Computed values

When SrFe2P2 (#139) is calculated with r2SCAN, the net magnetization is 0.00 Bohr magnetons per atom.
When KVN2 (P4/nmm) is calculated with r2SCAN, the net magnetization is 0.00 Bohr magnetons per atom.
When KLiPt (#129) is calculated with r2SCAN+rVV10, the net magnetization is 0.00 Bohr magnetons per atom.
We ran r2SCAN on PtGe2 (Pnnm) and found that its net magnetization is 0.00 Bohr magnetons per atom.
When CsPtSn4 (#140) is calculated with PBE, the net magnetization is 0.00 Bohr magnetons per atom.
When anti-K2NiF4-type K4OBr2 is calculated with r2SCAN, the net magnetization is 0.00 Bohr magnetons per atom.
When AcGaGe (#194) is calculated with r2SCAN, the net magnetization is 0.00 Bohr magnetons per atom.
We ran PBE on ThUAl4 (#216) and found that its net magnetization is 0.00 Bohr magnetons per atom.
We ran PBE on NaBaBN2 (Cmcm) and found that its net magnetization is 0.00 Bohr magnetons per atom.
When PON (#119) is calculated with r2SCAN, the net magnetization is 0.00 Bohr magnetons per atom.
We ran PBEsol on LaRhGe (#62) and found that its net magnetization is 0.00 Bohr magnetons per atom.
When spinel ZnGa2O4 (#227) is calculated with r2SCAN, the net magnetization is 0.00 Bohr magnetons per atom.
We ran r2SCAN on WIr2 (C2/m) and found that its net magnetization is 0.00 Bohr magnetons per atom.
When Mn2Cu3Si (#194) is calculated with r2SCAN, the net magnetization is 0.00 Bohr magnetons per atom.
We ran r2SCAN+rVV10 on CuFe2S6 (#18) and found that its net magnetization is 0.00 Bohr magnetons per atom.
When Cs2LiYF6 (Fm-3m) is calculated with r2SCAN, the net magnetization is 0.00 Bohr magnetons per atom.
We ran r2SCAN on Li6Al2TiO8 (#2) and found that its net magnetization is 0.00 Bohr magnetons per atom.
When La3Ta2N6 (#139) is calculated with r2SCAN, the net magnetization is 0.00 Bohr magnetons per atom.
When LuScV2O8 (#119) is calculated with r2SCAN, the net magnetization is 0.00 Bohr magnetons per atom.
When Pr2SnO2S3 (#62) is calculated with HSE06 (remark: 4f moments left out), the net magnetization is 0.00 Bohr magnetons per atom.
We ran r2SCAN+rVV10 on Ba2Cu2ThTe5 (C2/m) and found that its net magnetization is 0.00 Bohr magnetons per atom.
We ran r2SCAN+rVV10 on PtPb (#194) and found that its net magnetization is 0.00 Bohr magnetons per atom.
We ran r2SCAN+rVV10 on Cs3LuAs2 (Immm) and found that its net magnetization is 0.00 Bohr magnetons per atom.
We ran r2SCAN on Ba12Ni7 (#166) (remark: the magnetic order is undecided) and found that its net magnetization is 0.21 Bohr magnetons per atom.